Calculated properties

PBEsol on HSE06 geometries predicts that a P-on-Al substitution in corundum (Al2O3) (charge -1, spin 1/2, about C3 symmetry, nucleus: Al with 6 O at 1.87 to 1.98 Å, 3.18 Å from the atom with the most spin) (remark: the isotropic part lacks core polarization) has a ²⁷Al Fermi contact coupling A_iso of -3.54 MHz and an axial part b of the aluminum-27 hyperfine interaction (A∥ = A_iso + 2b) of 1.09 MHz.
HSE06 gives an As-on-N substitution in wurtzite AlN (charge +1, spin 1/2, about C3v symmetry, nucleus: Al with 4 N at 1.90 to 1.91 Å, 3.13 Å from the atom with the most spin) (remark: the isotropic part lacks core polarization) a ²⁷Al Fermi contact coupling A_iso of 4.52 MHz and an axial part b of the aluminum-27 hyperfine interaction (A∥ = A_iso + 2b) of 0.21 MHz.